Computed values

Compound, Symmetry, Theory, Result
monoclinic Nb2V4C3P3, C2/c, r²SCAN, electric field gradient (EFG) Vzz at niobium nuclei -1.65 ×10²¹ V/m²; Nb quadrupolar asymmetry parameter ηQ 0.39; Nb quadrupolar coupling constant CQ (absolute value) 12.8 MHz; highest nuclear quadrupole resonance frequency of niobium 2.10 MHz
rhombohedral Ba6PtAu2Zn, R3, r²SCAN, electric field gradient (EFG) Vzz at zinc nuclei 0.96 ×10²¹ V/m²; Zn quadrupolar asymmetry parameter ηQ 0.00; Zn quadrupolar coupling constant CQ (absolute value) 2.84 MHz; highest nuclear quadrupole resonance frequency of zinc 0.851 MHz
Sr2Rh3Ga, R-3m, r²SCAN, electric field gradient (EFG) Vzz at gallium nuclei -7.81 ×10²¹ V/m²; Ga quadrupolar asymmetry parameter ηQ 0.00; Ga quadrupolar coupling constant CQ (absolute value) 32.3 MHz; highest nuclear quadrupole resonance frequency of gallium 16.1 MHz
orthorhombic Sr2Pd3Sn4, Fmmm, r²SCAN, electric field gradient (EFG) Vzz at strontium nuclei 3.94 ×10²¹ V/m²; Sr quadrupolar asymmetry parameter ηQ 0.61; Sr quadrupolar coupling constant CQ (absolute value) 29.1 MHz; highest nuclear quadrupole resonance frequency of strontium 4.70 MHz; electric field gradient (EFG) Vzz at tin nuclei -15.8 ×10²¹ V/m²; Sn quadrupolar asymmetry parameter ηQ 0.22
tetragonal Ca2Rh5InGe2, P4/mbm, r²SCAN, electric field gradient (EFG) Vzz at calcium nuclei -1.91 ×10²¹ V/m²; Ca quadrupolar asymmetry parameter ηQ 0.80; Ca quadrupolar coupling constant CQ (absolute value) 1.88 MHz; highest nuclear quadrupole resonance frequency of calcium 0.376 MHz; electric field gradient (EFG) Vzz at indium nuclei 4.87 ×10²¹ V/m²; In quadrupolar asymmetry parameter ηQ 0.00
monoclinic C6H8Mn3O10P2, P21/c, r2SCAN+rVV10, electric field gradient (EFG) Vzz at phosphorus nuclei -3.55 ×10²¹ V/m²; P quadrupolar asymmetry parameter ηQ 0.06
CsPbMoF6, Imma, r2SCAN+U, electric field gradient (EFG) Vzz at molybdenum nuclei 9.80 ×10²¹ V/m²; Mo quadrupolar asymmetry parameter ηQ 0.06; Mo quadrupolar coupling constant CQ (absolute value) 5.21 MHz; highest nuclear quadrupole resonance frequency of molybdenum 1.56 MHz
MgNi4As2, P42/mnm, r²SCAN, electric field gradient (EFG) Vzz at magnesium nuclei -0.94 ×10²¹ V/m²; Mg quadrupolar asymmetry parameter ηQ 0.62; Mg quadrupolar coupling constant CQ (absolute value) 4.55 MHz; highest nuclear quadrupole resonance frequency of magnesium 1.28 MHz; electric field gradient (EFG) Vzz at nickel nuclei -1.61 ×10²¹ V/m²; Ni quadrupolar asymmetry parameter ηQ 0.35